First-principles data

[WC] trigonal Cd3 Mg3 S5 Se1 (#156), H(i)^{0}, cell size N_atoms = 36: theoretical largest energy gap near the Fermi level = 0.643 eV, theoretical energy gap between occupied and unoccupied states = 0.000 eV